When NbMoAs2 (P21/m) is calculated with r²SCAN, the net magnetic moment is 0.00 μB per atom.

We ran r2SCAN+rVV10 on the (101) TaOI2Br surface (Cm) and found that its surface energy is 0.16 J/m².

We ran PET-OMAD, anharmonic (SCPH), on a structure that the potential relaxed and DFT didn't on barium chloride (R-3m) (temperature: 300) and found that its lowest static frequency in the superlattice at 300 K by SCPH in a learned potential is -12 cm⁻¹, its static frequency of the softest mode that doubles the cell at 300 K by SCPH in a learned potential is -12 cm⁻¹, its static frequency of the lowest optical mode at Γ, if it's polar, at 300 K by SCPH in a learned potential is 33 cm⁻¹, its anharmonicity σ, with zero-point motion, at 300 K by SCPH in a learned potential is 0.72 and its anharmonicity σ, without zero-point motion, at 300 K by SCPH in a learned potential is 0.72.

When InNbO3 (Pca21) (no spin) is calculated with r²SCAN, the formation energy is -2.33 eV per atom.

We ran PBEsol on Zr2Nb3Fe7 (P-3m1) and found that its bulk modulus is 187 GPa.

When NiHf2O6 (P321) is calculated with r2SCAN+U, the density is 8.54 g/cm³ and the energy above competing phases is 115 meV/atom.

We ran r²SCAN on W5AuBi (P3m1) and found that its density is 16.66 g/cm³, its energy above competing phases is 50 meV/atom, its cohesive energy is 6.46 eV/atom and its states at Fermi level is 0.43 per eV per atom.

We ran r2SCAN+rVV10 on AgC2Sb (Cc) and found that its net magnetic moment is 0.00 μB per atom.

When NbGe5 (P2) is calculated with r²SCAN, the formation energy is 0.02 eV per atom.

When CaAlO2 (P1) is calculated with r²SCAN, the energy above competing phases is 67 meV/atom and the states at Fermi level is 0.06 per eV per atom.

When Zn4FeScO7 (P63/mmc) is calculated with r2SCAN+U, the computed band gap is 1.93 eV.

We ran r2SCAN+U on trititanium pentoxide (P-1) and found that its bulk modulus is 192 GPa.